Be2Ge2As3P (C2), As on Be's site by a hydrogen-like model (on r²SCAN's band mass) (remark: a hydrogen-like estimate) → donor level below the CBM (HSE06) 0.04 eV
ordered CaZr0.25Ti0.75GeO5 (P-1), niobium at the titanium position by the study of a defect in HSE06 (with r²SCAN's lattice and size correction) → donor level below the CBM (HSE06) 0.74 eV, min(ET − EV, EC − ET) for the deepest defect level in HSE06 0.74 eV
Ba4Sn3O10 (Cmce), Br on O's site by the study of a defect in HSE06 (with r²SCAN's lattice and size correction) → donor level below the CBM (HSE06) 1.05 eV, HSE06 defect acceptor level above the VBM 3.67 eV, min(ET − EV, EC − ET) for the deepest defect level in HSE06 1.05 eV
Lu3Ga5O12 (Ia-3d), Ti on Ga's site by the study of a defect in HSE06 (with r²SCAN's lattice and size correction) → donor level below the CBM (HSE06) 1.28 eV, min(ET − EV, EC − ET) for the deepest defect level in HSE06 1.28 eV
Ca2Bi10O17 (P1), titanium at the bismuth position by the study of a defect in HSE06 (with r²SCAN+rVV10's lattice and size correction) → donor level below the CBM (HSE06) 1.08 eV, HSE06 defect acceptor level above the VBM 2.53 eV, min(ET − EV, EC − ET) for the deepest defect level in HSE06 1.08 eV
In5SnSb3Te (P1), interstitial fluorine atom by a hydrogen-like model (on r²SCAN+rVV10's band mass) (remark: a hydrogen-like estimate) → donor level below the CBM (HSE06) 0.00 eV, min(ET − EV, EC − ET) for the deepest defect level in HSE06 0.00 eV
CdGa4P4S (R3m), antimony at the cadmium position by the study of a defect in HSE06 (with r²SCAN's lattice and size correction) → donor level below the CBM (HSE06) 1.12 eV, HSE06 defect acceptor level above the VBM 1.58 eV, min(ET − EV, EC − ET) for the deepest defect level in HSE06 1.12 eV
YSc5N6 (C2/m), niobium at the scandium position by a hydrogen-like model (on r²SCAN's band mass) (remark: a hydrogen-like estimate) → donor level below the CBM (HSE06) 0.00 eV, min(ET − EV, EC − ET) for the deepest defect level in HSE06 0.00 eV
orthorhombic LaLuO3, oxygen vacancy by the study of a defect in HSE06 (with r²SCAN's lattice and size correction) → donor level below the CBM (HSE06) 2.27 eV, HSE06 defect acceptor level above the VBM 5.51 eV, min(ET − EV, EC − ET) for the deepest defect level in HSE06 3.14 eV
MgB9N (R-3m), interstitial gold atom by a hydrogen-like model (on r²SCAN's band mass) (remark: a hydrogen-like estimate) → donor level below the CBM (HSE06) 0.03 eV, min(ET − EV, EC − ET) for the deepest defect level in HSE06 0.03 eV
α-quartz SiO2 (P3221), V on Si's site by the study of a defect in HSE06 (with r²SCAN's lattice and size correction) → donor level below the CBM (HSE06) 5.06 eV, HSE06 defect acceptor level above the VBM 4.76 eV, min(ET − EV, EC − ET) for the deepest defect level in HSE06 3.05 eV
Sr12Al14O33 (I-4), cobalt at the aluminum position by the study of a defect in HSE06 (in r²SCAN's lattice) → donor level below the CBM (HSE06) 2.76 eV, HSE06 defect acceptor level above the VBM 1.36 eV, min(ET − EV, EC − ET) for the deepest defect level in HSE06 1.36 eV